{"compound": "Ag2NiMnO4", "space_group": "P2/m", "method": "r2SCAN+U", "phonon mean free path at 50% cumulative lattice thermal conductivity at 300 K (BTE, r2SCAN+U) [nm]": 40.6, "four-phonon scattering fraction for heat-carrying modes at 300 K from the Boltzmann transport equation with r2SCAN+U [%]": 16.9}
{"compound": "SnVO₄ (tin vanadium oxide)", "space_group": "Cmmm", "method": "r2SCAN+U", "phonon mean free path at 50% cumulative lattice thermal conductivity at 300 K (BTE, r2SCAN+U) [nm]": 33.6, "four-phonon scattering fraction for heat-carrying modes at 300 K from the Boltzmann transport equation with r2SCAN+U [%]": 5.5}
{"compound": "CaMnO3", "space_group": "Pnma", "method": "r2SCAN+U", "phonon mean free path at 50% cumulative lattice thermal conductivity at 300 K (BTE, r2SCAN+U) [nm]": 40.7, "four-phonon scattering fraction for heat-carrying modes at 300 K from the Boltzmann transport equation with r2SCAN+U [%]": 7.1}
{"compound": "MnBO₃", "space_group": "C2/c", "method": "r2SCAN+U", "phonon mean free path at 50% cumulative lattice thermal conductivity at 300 K (BTE, r2SCAN+U) [nm]": 22.8, "four-phonon scattering fraction for heat-carrying modes at 300 K from the Boltzmann transport equation with r2SCAN+U [%]": 5.0}
{"compound": "Ca₂CoTaO₆ (calcium cobalt tantalum oxide)", "space_group": "P2₁/m", "method": "r2SCAN+U", "phonon mean free path at 50% cumulative lattice thermal conductivity at 300 K (BTE, r2SCAN+U) [nm]": 24.6, "four-phonon scattering fraction for heat-carrying modes at 300 K from the Boltzmann transport equation with r2SCAN+U [%]": 6.6}
{"compound": "Dy₂NiTcO₆ (dysprosium nickel technetium oxide)", "space_group": "P2₁/c", "method": "r2SCAN+U", "phonon mean free path at 50% cumulative lattice thermal conductivity at 300 K (BTE, r2SCAN+U) [nm]": 47.3, "four-phonon scattering fraction for heat-carrying modes at 300 K from the Boltzmann transport equation with r2SCAN+U [%]": 12.0}
{"compound": "GdMoO₄F", "space_group": "P2₁/c", "method": "r2SCAN+U", "phonon mean free path at 50% cumulative lattice thermal conductivity at 300 K (BTE, r2SCAN+U) [nm]": 23.5, "four-phonon scattering fraction for heat-carrying modes at 300 K from the Boltzmann transport equation with r2SCAN+U [%]": 21.0}
{"compound": "Cu₃VO₆ (copper vanadium oxide)", "space_group": "Cmc2₁", "method": "r2SCAN+U", "phonon mean free path at 50% cumulative lattice thermal conductivity at 300 K (BTE, r2SCAN+U) [nm]": 2.4, "four-phonon scattering fraction for heat-carrying modes at 300 K from the Boltzmann transport equation with r2SCAN+U [%]": 39.0}
{"compound": "Cu2Ti3O8", "space_group": "C2/m", "method": "r2SCAN+U", "phonon mean free path at 50% cumulative lattice thermal conductivity at 300 K (BTE, r2SCAN+U) [nm]": 14.7, "four-phonon scattering fraction for heat-carrying modes at 300 K from the Boltzmann transport equation with r2SCAN+U [%]": 12.1}
{"compound": "spinel cobalt chromite", "space_group": "Fd-3m", "method": "r2SCAN+U", "phonon mean free path at 50% cumulative lattice thermal conductivity at 300 K (BTE, r2SCAN+U) [nm]": 200.6, "four-phonon scattering fraction for heat-carrying modes at 300 K from the Boltzmann transport equation with r2SCAN+U [%]": 3.3, "enhancement of lattice thermal conductivity by isotopic purification at 300 K (r2SCAN+U) [%]": 0.81}
{"compound": "Zn₂VO₄ (zinc vanadium oxide)", "space_group": "Imma", "method": "r2SCAN+U", "phonon mean free path at 50% cumulative lattice thermal conductivity at 300 K (BTE, r2SCAN+U) [nm]": 49.1, "four-phonon scattering fraction for heat-carrying modes at 300 K from the Boltzmann transport equation with r2SCAN+U [%]": 8.6, "ratio of polycrystalline (50 nm grains) to single-crystal lattice thermal conductivity at 300 K in r2SCAN+U [%]": 55.7}
{"compound": "CuCrO2", "space_group": "R-3m", "method": "r2SCAN+U", "phonon mean free path at 50% cumulative lattice thermal conductivity at 300 K (BTE, r2SCAN+U) [nm]": 109.0, "four-phonon scattering fraction for heat-carrying modes at 300 K from the Boltzmann transport equation with r2SCAN+U [%]": 16.9}
{"compound": "double perovskite La₂NiTiO₆", "method": "r2SCAN+U", "phonon mean free path at 50% cumulative lattice thermal conductivity at 300 K (BTE, r2SCAN+U) [nm]": 74.3, "four-phonon scattering fraction for heat-carrying modes at 300 K from the Boltzmann transport equation with r2SCAN+U [%]": 5.0}
{"compound": "Pr₂CuFeO₆ (praseodymium copper iron oxide)", "space_group": "P2₁/c", "method": "r2SCAN+U", "phonon mean free path at 50% cumulative lattice thermal conductivity at 300 K (BTE, r2SCAN+U) [nm]": 46.6, "four-phonon scattering fraction for heat-carrying modes at 300 K from the Boltzmann transport equation with r2SCAN+U [%]": 4.3}
{"compound": "NiMn₂Ti₃(PO₄)₆", "space_group": "R3", "method": "r2SCAN+U", "phonon mean free path at 50% cumulative lattice thermal conductivity at 300 K (BTE, r2SCAN+U) [nm]": 36.1, "four-phonon scattering fraction for heat-carrying modes at 300 K from the Boltzmann transport equation with r2SCAN+U [%]": 16.3}
{"compound": "NiCrO₄·H₂O", "space_group": "C2/c", "method": "r2SCAN+U", "phonon mean free path at 50% cumulative lattice thermal conductivity at 300 K (BTE, r2SCAN+U) [nm]": 14.3, "four-phonon scattering fraction for heat-carrying modes at 300 K from the Boltzmann transport equation with r2SCAN+U [%]": 29.0}
{"compound": "MnTiO3", "space_group": "R3c", "method": "r2SCAN+U", "phonon mean free path at 50% cumulative lattice thermal conductivity at 300 K (BTE, r2SCAN+U) [nm]": 39.4, "four-phonon scattering fraction for heat-carrying modes at 300 K from the Boltzmann transport equation with r2SCAN+U [%]": 6.0}
{"compound": "crednerite CuMnO₂", "method": "r2SCAN+U", "phonon mean free path at 50% cumulative lattice thermal conductivity at 300 K (BTE, r2SCAN+U) [nm]": 65.3, "four-phonon scattering fraction for heat-carrying modes at 300 K from the Boltzmann transport equation with r2SCAN+U [%]": 15.0}
{"compound": "CuFeO₃ (copper iron oxide)", "space_group": "R-3", "method": "r2SCAN+U", "phonon mean free path at 50% cumulative lattice thermal conductivity at 300 K (BTE, r2SCAN+U) [nm]": 56.3, "four-phonon scattering fraction for heat-carrying modes at 300 K from the Boltzmann transport equation with r2SCAN+U [%]": 3.6}
{"compound": "Cu₄Mo₅O₁₇ (copper molybdenum oxide)", "space_group": "P-1", "method": "r2SCAN+U", "phonon mean free path at 50% cumulative lattice thermal conductivity at 300 K (BTE, r2SCAN+U) [nm]": 25.4, "four-phonon scattering fraction for heat-carrying modes at 300 K from the Boltzmann transport equation with r2SCAN+U [%]": 14.0}
{"compound": "Cr₂O(PO₄)", "space_group": "C2/c", "method": "r2SCAN+U", "phonon mean free path at 50% cumulative lattice thermal conductivity at 300 K (BTE, r2SCAN+U) [nm]": 14.8, "four-phonon scattering fraction for heat-carrying modes at 300 K from the Boltzmann transport equation with r2SCAN+U [%]": 25.0, "ratio of polycrystalline (50 nm grains) to single-crystal lattice thermal conductivity at 300 K in r2SCAN+U [%]": 66.4}
{"compound": "BaSrNiWO₆", "space_group": "F-43m", "method": "r2SCAN+U", "phonon mean free path at 50% cumulative lattice thermal conductivity at 300 K (BTE, r2SCAN+U) [nm]": 2.4, "four-phonon scattering fraction for heat-carrying modes at 300 K from the Boltzmann transport equation with r2SCAN+U [%]": 35.8}
{"compound": "SrZnCr(PO₄)₂", "space_group": "P-1", "method": "r2SCAN+U", "phonon mean free path at 50% cumulative lattice thermal conductivity at 300 K (BTE, r2SCAN+U) [nm]": 15.8, "four-phonon scattering fraction for heat-carrying modes at 300 K from the Boltzmann transport equation with r2SCAN+U [%]": 14.7}
{"compound": "In₂V₂O₇ (indium vanadium oxide)", "space_group": "C2/m", "method": "r2SCAN+U", "phonon mean free path at 50% cumulative lattice thermal conductivity at 300 K (BTE, r2SCAN+U) [nm]": 27.0, "four-phonon scattering fraction for heat-carrying modes at 300 K from the Boltzmann transport equation with r2SCAN+U [%]": 7.3}
{"compound": "ZnNiGe₂O₆", "space_group": "C2/c", "method": "r2SCAN+U", "phonon mean free path at 50% cumulative lattice thermal conductivity at 300 K (BTE, r2SCAN+U) [nm]": 54.8, "four-phonon scattering fraction for heat-carrying modes at 300 K from the Boltzmann transport equation with r2SCAN+U [%]": 8.8}
{"compound": "cobalt pyrovanadate", "space_group": "P2₁/c", "method": "r2SCAN+U", "phonon mean free path at 50% cumulative lattice thermal conductivity at 300 K (BTE, r2SCAN+U) [nm]": 53.5, "four-phonon scattering fraction for heat-carrying modes at 300 K from the Boltzmann transport equation with r2SCAN+U [%]": 4.3}
{"compound": "manganese tellurite", "space_group": "Pnma", "method": "r2SCAN+U", "phonon mean free path at 50% cumulative lattice thermal conductivity at 300 K (BTE, r2SCAN+U) [nm]": 12.8, "four-phonon scattering fraction for heat-carrying modes at 300 K from the Boltzmann transport equation with r2SCAN+U [%]": 8.3}
{"compound": "orthorhombic bismuth chromite", "method": "r2SCAN+U", "phonon mean free path at 50% cumulative lattice thermal conductivity at 300 K (BTE, r2SCAN+U) [nm]": 1.9, "four-phonon scattering fraction for heat-carrying modes at 300 K from the Boltzmann transport equation with r2SCAN+U [%]": 34.5}
{"compound": "sigma-nickel pyrophosphate", "method": "r2SCAN+U", "phonon mean free path at 50% cumulative lattice thermal conductivity at 300 K (BTE, r2SCAN+U) [nm]": 19.9, "four-phonon scattering fraction for heat-carrying modes at 300 K from the Boltzmann transport equation with r2SCAN+U [%]": 19.0}
{"compound": "FeCrTeO6", "space_group": "P42nm", "method": "r2SCAN+U", "phonon mean free path at 50% cumulative lattice thermal conductivity at 300 K (BTE, r2SCAN+U) [nm]": 102.1, "four-phonon scattering fraction for heat-carrying modes at 300 K from the Boltzmann transport equation with r2SCAN+U [%]": 2.9}
{"compound": "Bi₂NiO₆ (bismuth nickel oxide)", "space_group": "P4₂/mnm", "method": "r2SCAN+U", "phonon mean free path at 50% cumulative lattice thermal conductivity at 300 K (BTE, r2SCAN+U) [nm]": 53.0, "four-phonon scattering fraction for heat-carrying modes at 300 K from the Boltzmann transport equation with r2SCAN+U [%]": 7.5, "enhancement of lattice thermal conductivity by isotopic purification at 300 K (r2SCAN+U) [%]": 0.36}
{"compound": "double perovskite Ba2MnMoO6", "space_group": "Fm-3m", "method": "r2SCAN+U", "phonon mean free path at 50% cumulative lattice thermal conductivity at 300 K (BTE, r2SCAN+U) [nm]": 9.1, "four-phonon scattering fraction for heat-carrying modes at 300 K from the Boltzmann transport equation with r2SCAN+U [%]": 14.6, "enhancement of lattice thermal conductivity by isotopic purification at 300 K (r2SCAN+U) [%]": 0.55}